Compound	Symmetry	System	Theory	Remark	Result
2H-aluminium nitride	-	Ti at the Al position ($\mathrm{Ti_{Al}}$), net spin moment: 0 μB for charge +1, 1 μB for charge 0	HSE06 + one-dimensional multiphonon theory	from an extrapolated curve; other routes probably dominate; such values missed their lab check badly, and real capture can be far faster	electron-capture cross section of the +1 charge state at 300 K, direct multiphonon process 5.1e-19 cm²; electron-capture cross section of the +1 charge state at 150 K, direct multiphonon process 7.7e-19 cm²; electron-capture cross section of the +1 charge state at 450 K, direct multiphonon process 6e-19 cm²; direct multiphonon electron capture coefficient at 300 K for the defect in charge state +1 1.1e-11 cm³/s; E$_{σ}$ for electron capture near 300 K, initial charge state q = +1 0.00 eV
sapphire (aluminium oxide)	-	Si at the Al position ($\mathrm{Si_{Al}}$), total spin moment of 1 μB in the 0 charge state and 0 μB in the -1 charge state, with a metastable structure in the -1 charge state	DD-r²SCAN + one-dimensional multiphonon theory with HSE06 coupling	one charge is never the lowest (negative U); near or past the s-wave limit, so it only shows fast capture; such values missed their lab check badly, and real capture can be far faster	electron-capture cross section of the 0 charge state at 300 K, direct multiphonon process 1.6e-13 cm²
rutile SnO2	P42/mnm	Ag on Sn's site, net spin 2 μB at charge -1 and 1 μB at charge -2	r²SCAN + one-dimensional multiphonon theory with HSE06 coupling	one charge would lose its carrier to a band; other routes probably dominate; such values missed their lab check badly, and real capture can be far faster	hole-capture cross section of the -2 charge state at 300 K, direct multiphonon process 2.5e-23 cm²
zincblende indium monophosphide	-	Pd at the In position ($\mathrm{Pd_{In}}$), net spin moment: 2 μB for charge -1, 1 μB for charge -2	r²SCAN + one-dimensional multiphonon theory with HSE06 coupling	the spin is unsure; one charge would lose its carrier to a band; other routes probably dominate; such values missed their lab check badly, and real capture can be far faster	electron-capture cross section of the -1 charge state at 300 K, direct multiphonon process 2.4e-21 cm²
beta-gallia	-	vacant Ga site paired with H in an interstitial position ($\mathrm{Va_{Ga}}$–$\mathrm{H_{i}}$), Ga site with O coordination number 4 and average bond distance 1.84 Å, supercell moment 1 μB for charge -1, 0 μB for charge -2, metastable atomic arrangement for charge -2	r²SCAN + one-dimensional multiphonon theory with HSE06 coupling	such values missed their lab check badly, and real capture can be far faster	electron-capture cross section of the -1 charge state at 300 K, direct multiphonon process 4.9e-18 cm²
4H-carborundum	P6$_{3}$mc	Al at the Si position paired with a vacant Si site ($\mathrm{Al_{Si}}$–$\mathrm{Va_{Si}}$), Si_h–Si_k site pair, M(q = -1) = 2 μ_B, M(q = -2) = 3 μ_B	r²SCAN + one-dimensional multiphonon theory with HSE06 coupling	the same atoms are lower as another defect; the spin is unsure; may be a broken-symmetry spin state; the pair isn't bound at some charges; other routes probably dominate; depends on where the coupling is taken; such values missed their lab check badly, and real capture can be far faster	hole-capture cross section of the -2 charge state at 300 K, direct multiphonon process 2.2e-21 cm²
ZB gallium monoarsenide	-	Se at the As position paired with H in an interstitial position ($\mathrm{Se_{As}}$–$\mathrm{H_{i}}$), total spin moment of 0 μB in the +2 charge state and 1 μB in the +1 charge state, with a metastable structure in the +1 charge state	HSE06 + one-dimensional multiphonon theory	one charge is never the lowest (negative U); the pair isn't bound at some charges; such values missed their lab check badly, and real capture can be far faster	hole-capture cross section of the +1 charge state at 300 K, direct multiphonon process 2.6e-20 cm²; hole-capture cross section of the +1 charge state at 150 K, direct multiphonon process 1.5e-22 cm²; hole-capture cross section of the +1 charge state at 450 K, direct multiphonon process 3.6e-19 cm²; hole capture coefficient C$_{p}$ at 300 K by direct multiphonon capture, initial charge state +1 4e-13 cm³/s; E$_{a}$ of the hole-capture cross-section σ$_{p}$(T) around 300 K (initial charge state q = +1) 0.18 eV
wurtzite zinc monoxide	-	Os at the Zn position ($\mathrm{Os_{Zn}}$), net spin moment: 1 μB for charge +3, 0 μB for charge +2	DD-r²SCAN + one-dimensional multiphonon theory with HSE06 coupling	from an extrapolated curve; other routes probably dominate; depends on where the coupling is taken; such values missed their lab check badly, and real capture can be far faster	electron-capture cross section of the +3 charge state at 300 K, direct multiphonon process 1.8e-18 cm²